DFT results

MN12-SX predicts that WO3 (No. 221) (at 10 gigapascals) (remark: doubtful) has a harmonic mean of the directional hole effective masses of 1.508 m_0.
MS0 gives N (No. 71) (at 3 gigapascals) (remark: doubtful) a harmonic mean of the directional hole effective masses of 3.437 m_0.
r2SCAN gives HfAg3NaTe4 (No. 215) (+2.4% [001] uniaxial strain) a harmonic mean of the directional hole effective masses of 0.519 m_0, an E(ε) − E(0) of 1.591 meV atom⁻¹ and an axial stress under uniaxial loading (tensile positive) of 0.658 GPa.
rVV10 gives C7H8Se (No. 4) a harmonic mean of the directional hole effective masses of 2.963 m_0.
r²SCAN+rVV10 gives AuPS2 (Pm) a harmonic mean of the directional hole effective masses of 0.814 m_0.
r²SCAN+D3(BJ)-ATM gives C10H4Cl2N4Se4 (P21/c) (on the lattice of C10H4Cl2N4S4) a harmonic mean of the directional hole effective masses of 1.766 m_0.
PBEsol gives CsBH2F2 (No. 115) (Pmm2 atomic arrangement with 67% mixed pairs) a harmonic mean of the directional hole effective masses of 4.960 m_0, a polycrystalline shear modulus in the Voigt-Reuss-Hill approximation of 5.71 GPa, a VRH Young's modulus of 15.00 GPa, a highest Γ-point phonon frequency of the simulation cell of 2237 cm⁻¹, a ΔE relative to the Imm2 configuration of 3.978 meV atom⁻¹ and a νH of 0.315.
rVV10 gives C14H10B2Cl4O4 (No. 2) (remark: doubtful) a harmonic mean of the directional hole effective masses of 3.280 m_0.
r2SCAN predicts that Sr4Ba2N3H3 (No. 12) (remark: doubtful) has a harmonic mean of the directional hole effective masses of 1.903 m_0.
PBEsol gives Zn4MgSTe4 (No. 119) a harmonic mean of the directional hole effective masses of 0.243 m_0, a polycrystalline shear modulus in the Voigt-Reuss-Hill approximation of 21.45 GPa, a VRH Young's modulus of 56.52 GPa, an elastic modulus C11 of 87.67 GPa and an elastic modulus C12 of 25.84 GPa.
r²SCAN+D3(BJ) gives P8S9 (No. 166) a harmonic mean of the directional hole effective masses of 0.425 m_0.
Measurements on unstrained ZnTe (phase not stated) find a hole mass of 0.6 m_e (300 K, zincblende and wurtzite not distinguished). r2SCAN predicts that ZnTe (No. 181) ((11-20)-plane biaxial strain: -3.6%, cell clamped out of plane) has a harmonic mean of the directional hole effective masses of 0.222 m_0, an E(ε) − E(0) of 31.63 meV atom⁻¹ and a mean in-plane normal stress in the tension-positive convention of -5.749 GPa.
r2SCAN gives Ge2SnSiO8 (No. 47) (-2% [001] uniaxial strain) a harmonic mean of the directional hole effective masses of 1.409 m_0, an E(ε) − E(0) of 6.533 meV atom⁻¹ and an axial stress under uniaxial loading (tensile positive) of -10.41 GPa.
PBEsol gives Zr2Si5C7 (R3m) a harmonic mean of the directional hole effective masses of 0.332 m_0.
PBEsol gives RaMnTeO6 (P312) (at 4 GPa) a harmonic mean of the directional hole effective masses of 2.894 m_0, a largest single-site spin moment (m_max) of 2.657 μB, a magnetocrystalline anisotropy energy E_MCA (positive favors an easy axis) of -0.009 meV atom⁻¹, a magnetocrystalline anisotropy energy per unit volume (positive values favor an easy axis) of -0.100 MJ/m³ and a M_orb for the most magnetic atomic species of -0.025 μB.
LAK gives AlInN2 (P3m1) a harmonic mean of the directional hole effective masses of 0.550 m_0.